compound; system; functional; remark; result
BH2OH* → BHOH* + H* on Mo(111); -; r2SCAN+rVV10//rev-vdW-DF2; not checked against measurements; ΔEr (each adsorbed species calculated separately) -0.29 eV
amorphous SiO2 with 4.1×10¹⁴ OH/cm²; "reaction [C2H3O2]* + Hf(OiPr)4 → OiPr* + [C2H3O2]Hf(OiPr)3 (Hf(OiPr)4 = tetraisopropoxohafnium) at a full inhibitor layer of acetic acid (bound by AcOH + OH* → C2H3O2* + H2O; 3.4 per nm²), 1.45 nm² cell"; rev-vdW-DF2//r2SCAN+rVV10; "not checked against measurements; one patch of a glass that a learned potential made; the slab has a lower form"; "energy of the adsorbed products relative to the separated reactants -1.36 eV; ΔEr for non-interacting reactants going to non-interacting products -0.22 eV"
Zn(C2H5)2F(a) + RuF4(a) → Ru(C2H5)F4(a) + Zn(C2H5)F(a) on a Ru(0001) surface; -; optB88-vdW//rev-vdW-DF2; this method puts whole depositions too far uphill; ΔEr (each adsorbed species calculated separately) -0.42 eV
reaction TiBr4* + SiCl3* → TiBr3* + SiBrCl3* on Si-terminated C49-TiSi2(021) (axes a < c < b); -; r2SCAN+rVV10//rev-vdW-DF2; "this method puts whole depositions too far uphill; the surface itself rearranges"; ΔEr (each adsorbed species calculated separately) -0.31 eV
amorphous Si3N4 surface with 4.3 NH2 nm⁻² and 4.3 NH nm⁻²; "reaction [C2H2N3]* + Ru(tmm)(CO)3 → [C2H2N3]Ru(tmm)(CO)2* + CO (Ru(tmm)(CO)3 = tricarbonyl(trimethylenemethane)ruthenium) at a full inhibitor layer of 1,2,4-triazole (bound by triazole + NH2* → C2H2N3* + NH3; 3.4 per nm²), less one molecule per cell,, 1.16 nm² cell"; HSE06-D3(BJ)//r2SCAN+rVV10; "not checked against measurements; its edge-sharing tetrahedra may be unusually reactive; one patch of a glass that a learned potential made; the slab has a lower form"; energy of the adsorbed products relative to the separated reactants 0.14 eV
amorphous HfO2 with 6.7×10¹⁴ OH/cm²; "reaction O-H* + Hf(NMe2)4 → O-Hf(NMe2)3* + HNMe2 (Hf(NMe2)4 = tetrakis(dimethylamido)hafnium) at a full inhibitor layer of ethanethiol (bound by EtSH + OH* → C2H5S* + H2O; 3.3 per nm²), 1.19 nm² cell"; optB88-vdW//r2SCAN+rVV10; "not checked against measurements; one patch of a glass that a learned potential made"; "energy of the adsorbed products relative to the separated reactants -1.02 eV; ΔEr for non-interacting reactants going to non-interacting products -1.15 eV"
clean Pt(111) surface; reaction MoO2Cl2 → MoO2Cl* + Cl*, 1.07 nm² cell; optB88-vdW//r2SCAN+rVV10; "not checked against measurements; its electronic state is in doubt"; energy of the adsorbed products relative to the separated reactants -1.30 eV
SiFI3* -> SiI3* + F* on IrSi(011) with Si termination, in the b < a < c setting; -; r2SCAN+rVV10//rev-vdW-DF2; not checked against measurements; ΔEr (each adsorbed species calculated separately) -1.94 eV
clean W(110) surface; "reaction PhCOOH → C7H5O2* + H* (by O-H scission; PhCOOH = benzoic acid), 1.13 nm² cell"; optB88-vdW//r2SCAN+rVV10; not checked against measurements; adsorbed-product state energy with respect to the isolated reactants (with annealing of the surface) -4.66 eV
conversion of cyclo[CH(SiI)CHCHCHCH]* to cyclo[CH(Si)CHCHCHCH]* + I* over RhSi(011) (MnP prototype, Si-terminated, axes b < a < c); -; RPBE//rev-vdW-DF2; not checked against measurements; ΔEr (each adsorbed species calculated separately) 0.19 eV
amorphous InGaZnO4 at zero adsorbate coverage; "etch step *In + *OH + HBr(g) → *In-Br + H2O(g) (HBr turning OH into H2O, with its Br going to In; once the site has reacted with 1 HBr), 1.16 nm² cell"; RPBE//r2SCAN+rVV10; "not checked against measurements; one patch of a glass that a learned potential made; other bonds change too; the reference surface relaxed to a lower form"; "energy change of reaction, separated reactants to products after desorption -0.37 eV; ΔE_rxn (separated reactants → adsorbed products, before desorption) -1.24 eV; E_des of the gaseous product 0.87 eV"
decomposition of adsorbed CHCCHC to adsorbed CCHC and adsorbed CH on the Ir(111) surface; -; optB88-vdW//rev-vdW-DF2; not checked against measurements; ΔEr (each adsorbed species calculated separately) -0.01 eV